Calculated properties

| Formula | Space group | Method | Result |
|---|---|---|---|
| Y2ZnTe | R-3m | r2SCAN+rVV10 | yttrium 4d occupation number per atom 2.3; mean energy of the filled yttrium 4d states measured from the Fermi level -1.93 eV; zinc 3d occupation number per atom 9.9; mean energy of the filled zinc 3d states measured from the Fermi level -7.10 eV; tellurium 5s occupation number per atom 1.6; mean energy of the filled tellurium 5s states measured from the Fermi level -12.18 eV |
| GaRuMg | Amm2, No. 38 | DFT (r2SCAN) | ruthenium 4d occupation number per atom 7.8; mean energy of the filled ruthenium 4d states measured from the Fermi level -2.05 eV; gallium 4s occupation number per atom 1.2; mean energy of the filled gallium 4s states measured from the Fermi level -7.25 eV; gallium 4p occupation number per atom 2.5; mean energy of the filled gallium 4p states measured from the Fermi level -3.55 eV |
| TiCdCsCl6 | C2, No. 5 | r2SCAN+U+rVV10 | chlorine 3p occupation number per atom 5.6; mean energy of the filled chlorine 3p states measured from the valence band edge -2.86 eV |
| Sc3AuC | Pm-3m | DFT (r2SCAN) | scandium 3d occupation number per atom 1.8; mean energy of the filled scandium 3d states measured from the Fermi level -1.97 eV; gold 5d occupation number per atom 9.6; mean energy of the filled gold 5d states measured from the Fermi level -4.50 eV; carbon 2p occupation number per atom 3.6; mean energy of the filled carbon 2p states measured from the Fermi level -2.40 eV |